Simulation summary

We ran rVV10 on TiMo3Te8 (P-6m2) and found that its mean density of states in a window of roughly ±0.4 eV centred on E_F is 0.307 states/eV per atom. We ran hybrid DFT (HSE06) on Cu3BiS4 (Pmn21) and found that its mean density of states in a window of roughly ±0.4 eV centred on E_F is 0.485 states/eV per atom. When a silver-for-palladium substitution (next to 4 Al and 8 Pd) in TaPd6Al (P4/mmm) (1 of 24 replaced) is calculated with DFT (PBEsol), the mean density of states in a window of roughly ±0.4 eV centred on E_F is 0.350 states/eV per atom. When Co2HfSi2 (I4/mmm) is calculated with rVV10, the mean density of states in a window of roughly ±0.4 eV centred on E_F is 0.553 states/eV per atom. When a tantalum-for-hafnium substitution in Hf4Co7Ge6 (Im-3m) (1 of 8 replaced) is calculated with DFT (PBEsol), the mean density of states in a window of roughly ±0.4 eV centred on E_F is 0.570 states/eV per atom. We ran DFT (r2SCAN) on MgB (R-3m) and found that its mean density of states in a window of roughly ±0.4 eV centred on E_F is 0.208 states/eV per atom. When a neutral yttrium-on-aluminum antisite (site 2 of 2) in YSc2RhAl3Si2 (Amm2) (calculated in a cell of 36 atoms) is calculated with DFT (r2SCAN), the mean density of states in a window of roughly ±0.4 eV centred on E_F is 0.379 states/eV per atom. We ran mBEEF on a neutral antimony-on-titanium antisite (13-fold site) in Ti6VSb2 (P-62m) (calculated in a cell of 27 atoms) and found that its mean density of states in a window of roughly ±0.4 eV centred on E_F is 0.980 states/eV per atom.